DFT results

| crystal | system | theory | remark | Gibbs energy of the reactant complex relative to the separated reactants (25 °C) [kJ/mol] | Gibbs energy of the first transition state relative to the separated reactants (B-O breaks, 25 °C) [kJ/mol] | Gibbs energy of the intermediate relative to the separated reactants (with the bond broken and nothing in its place, 25 °C) [kJ/mol] | Gibbs energy of the second transition state relative to the separated reactants (B-F forms, 25 °C) [kJ/mol] | Gibbs energy of the product complex relative to the separated reactants (25 °C) [kJ/mol] |
|---|---|---|---|---|---|---|---|---|
| aqueous cleavage of the B-O bond of [B(OH)3-OSiH3]⁻ (a cluster model of borosilicate glass) by F⁻ | 3 further explicit waters, etchant at 1 mol/L, dissociative path | ωB97M-V/SMD//B3LYP-D4 | this method missed its lab check; continuum solvation is poor at so high a charge | 30.6 | 60.7 | 33.0 | 60.9 | 36.5 |